DFT results

Compound & Symmetry & Theory & Reflectance at 450 nm [%] & Reflectance at 550 nm [%] & Reflectance at 633 nm [%] & Reflectance at 650 nm [%] \\
\hline
orthorhombic Sc$_2$Cu$_3$Ga & Fmmm & r2SCAN & 45 & 51 & 64 & 65 \\
orthorhombic BaMg$_2$In$_3$ & Cmcm & r2SCAN & 67 & 67 & 66 & 66 \\
monoclinic TaWAl$_2$ & Pm & r2SCAN & 51 & 54 & 52 & 52 \\
monoclinic AsP$_2$ & C2/m & r2SCAN+rVV10 & 36 & 34 & 34 & 33 \\
tetragonal Rh$_2$IrZn & P4/mmm & r2SCAN & 70 & 73 & 70 & 69 \\
orthorhombic Ca$_6$PtAu$_5$ & Cmmm & r2SCAN & 47 & 57 & 46 & 47 \\
LaPdScS3 & P21/m & r2SCAN & 34 & 32 & 31 & 31 \\
rhombohedral BaPdPtAl & R3m & r2SCAN & 43 & 52 & 55 & 57 \\
rhombohedral V$_3$Mo$_3$Al$_2$ & R32 & r2SCAN & 58 & 59 & 59 & 59 \\
hexagonal La$_2$PtCuGe$_2$ & P$\bar{6}$m2 & r2SCAN & 37 & 35 & 54 & 55 \\
Pd2GeSi & Pmn21 & r2SCAN & 53 & 52 & 52 & 52 \\
tetragonal CaMg$_9$Pt$_2$ & I4$_1$/amd & r2SCAN & 67 & 75 & 76 & 76 \\
cubic Mo$_3$PdN & Pm$\bar{3}$m & r2SCAN & 65 & 60 & 56 & 57 \\
trigonal Bi$_2$Se & P$\bar{3}$m1 & r2SCAN+rVV10 & 68 & 68 & 58 & 57 \\
YZr2Cu & P4mm & r2SCAN & 56 & 54 & 62 & 62 \\
Rb3Be2F8 & R-3m & r2SCAN & 2 & 4 & 4 & 3 \\
tetragonal Sr$_4$NTe$_2$ & I4/mmm & r2SCAN+rVV10 & 18 & 13 & 8 & 7 \\
tetragonal V$_3$S$_2$ & I4/mmm & r2SCAN+rVV10 & 47 & 45 & 49 & 50 \\
tetragonal HfZrCu & P4/mmm & r2SCAN & 62 & 52 & 55 & 56 \\
rhombohedral Li$_8$InO$_6$ & R$\bar{3}$ & r2SCAN & 4 & 4 & 2 & 1 \\
Rh4Zn2InGa & P4/mmm & r2SCAN & 49 & 53 & 50 & 50 \\
orthorhombic VWMo$_4$ & Cmmm & r2SCAN & 57 & 57 & 59 & 59 \\
monoclinic Zr$_3$CS$_3$ & P2$_1$/m & r2SCAN & 35 & 35 & 37 & 37 \\
tetragonal IrPt$_3$ & P4/nmm & r2SCAN & 73 & 77 & 79 & 80 \\
tetragonal Ag$_4$AuGa$_4$ & I4/mmm & r2SCAN & 78 & 78 & 79 & 80 \\
Ti2NbC3 & Pnma & r2SCAN & 46 & 42 & 38 & 37 \\
tetragonal Y$_2$ScGa$_9$ & P4/mmm & r2SCAN & 70 & 72 & 69 & 69 \\
HfSnSe4 & P2/m & r2SCAN+rVV10 & 27 & 32 & 36 & 36 \\
anticotunnite Mg$_2$Si & - & r2SCAN & 63 & 57 & 55 & 55 \\
monoclinic Ta$_2$Se & C2/m & r2SCAN & 47 & 50 & 52 & 53 \\
orthorhombic CoNiB$_2$ & Amm2 & r2SCAN & 48 & 55 & 54 & 54 \\
orthorhombic PbSn$_3$Se$_4$ & Cmmm & r2SCAN+rVV10 & 63 & 62 & 59 & 58 \\